First-principles data

formula & symmetry & theory & result \\
\hline
monoclinic strontium yttrium tantalate & C2/m, monoclinic & r2SCAN & distance between the nearest tantalum and oxygen atoms 1.99 Å; distance between the nearest yttrium and oxygen atoms 2.23 Å; distance between the nearest strontium and oxygen atoms 2.50 Å \\
LaRu3Si2 & P6/mmm & r2SCAN & distance between the nearest ruthenium and silicon atoms 2.37 Å; distance between nearest lanthanum atoms 3.28 Å \\
monoclinic AgAu$_2$Zn$_6$ & C2/m, monoclinic & r2SCAN & distance between the nearest silver and zinc atoms 2.62 Å; distance between the nearest gold and zinc atoms 2.62 Å \\
Sr2ZnAl & R3m & r2SCAN+rVV10 & distance between the nearest zinc and aluminum atoms 2.59 Å; distance between the nearest strontium and aluminum atoms 3.36 Å; distance between the nearest strontium and zinc atoms 3.36 Å \\
triclinic cadmium pyrovanadate & P$\bar{1}$, triclinic & r2SCAN & distance between the nearest vanadium and oxygen atoms 1.67 Å; distance between the nearest cadmium and oxygen atoms 2.24 Å \\
monoclinic LiMn$_5$Cl$_{12}$ & C2/m, monoclinic & r2SCAN+U+rVV10 & distance between the nearest manganese and chlorine atoms 2.42 Å; distance between the nearest lithium and chlorine atoms 2.54 Å \\
trigonal Rb$_3$Li$_2$HgF$_9$ & P$\bar{3}$m1, trigonal & r2SCAN & distance between the nearest lithium and fluorine atoms 1.86 Å; distance between the nearest mercury and fluorine atoms 2.08 Å; distance between the nearest rubidium and fluorine atoms 2.88 Å \\
ferroelectric cesium dihydrogen phosphate & - & r2SCAN & distance between the nearest hydrogen and oxygen atoms 1.00 Å; distance between the nearest phosphorus and oxygen atoms 1.50 Å; distance between the nearest cesium and oxygen atoms 3.12 Å \\